Simulation summary

Formula, Space group, Method, Result
trigonal K3CaZn2F9, "P-3m1, no. 164", r²SCAN + spin-orbit coupling, valence-band spin splitting 0.00 meV; linear-in-k valence-band spin-splitting parameter 0.00 eV Å; CB spin splitting 0.00 meV; coefficient α of the linear-in-k spin splitting in the conduction band 0.00 eV Å
Nb3SIBr6, P3m1, r²SCAN + spin-orbit coupling, valence-band spin splitting 13 meV; CB spin splitting 4 meV; coefficient α of the linear-in-k spin splitting in the conduction band 0.06 eV Å
monoclinic KNaMg2Cl6, "C2/c, no. 15", r²SCAN + spin-orbit coupling, valence-band spin splitting 0.00 meV; linear-in-k valence-band spin-splitting parameter 0.00 eV Å; CB spin splitting 0.00 meV; coefficient α of the linear-in-k spin splitting in the conduction band 0.00 eV Å
scheelite-type KReO4, -, r²SCAN + spin-orbit coupling, valence-band spin splitting 0.00 meV; linear-in-k valence-band spin-splitting parameter 0.00 eV Å; CB spin splitting 0.00 meV; coefficient α of the linear-in-k spin splitting in the conduction band 0.00 eV Å
monoclinic PbN2I2, "C2/m, no. 12", r²SCAN + spin-orbit coupling, valence-band spin splitting 0.00 meV; linear-in-k valence-band spin-splitting parameter 0.00 eV Å; CB spin splitting 0.00 meV; coefficient α of the linear-in-k spin splitting in the conduction band 0.00 eV Å
monoclinic C12H13F3N2O4, "P21, no. 4", r²SCAN + spin-orbit coupling, valence-band spin splitting 0.00 meV; CB spin splitting 0.00 meV
tetragonal In2SiClF5, "I4mm, no. 107", r²SCAN + spin-orbit coupling, valence-band spin splitting 0.00 meV; CB spin splitting 0.00 meV
trigonal Cs2PtHgH6, "P-3m1, no. 164", r²SCAN + spin-orbit coupling, valence-band spin splitting 0.00 meV; linear-in-k valence-band spin-splitting parameter 0.00 eV Å; CB spin splitting 0.00 meV; coefficient α of the linear-in-k spin splitting in the conduction band 0.00 eV Å
monoclinic CaBiO2F, "P21/m, no. 11", r²SCAN + spin-orbit coupling, valence-band spin splitting 0.00 meV; linear-in-k valence-band spin-splitting parameter 0.00 eV Å; CB spin splitting 0.00 meV; coefficient α of the linear-in-k spin splitting in the conduction band 0.00 eV Å
monoclinic Ba2Sn3O8, "C2/m, no. 12", r²SCAN + spin-orbit coupling, valence-band spin splitting 0.00 meV; linear-in-k valence-band spin-splitting parameter 0.00 eV Å; CB spin splitting 0.00 meV; coefficient α of the linear-in-k spin splitting in the conduction band 0.00 eV Å
monoclinic Na2ZrGeO5, "P21/c, no. 14", r²SCAN + spin-orbit coupling, valence-band spin splitting 0.00 meV; linear-in-k valence-band spin-splitting parameter 0.00 eV Å; CB spin splitting 0.00 meV; coefficient α of the linear-in-k spin splitting in the conduction band 0.00 eV Å
Ca3Al2Si3O12, Ia-3d, r²SCAN + spin-orbit coupling, valence-band spin splitting 0.00 meV; linear-in-k valence-band spin-splitting parameter 0.00 eV Å; CB spin splitting 0.00 meV; coefficient α of the linear-in-k spin splitting in the conduction band 0.00 eV Å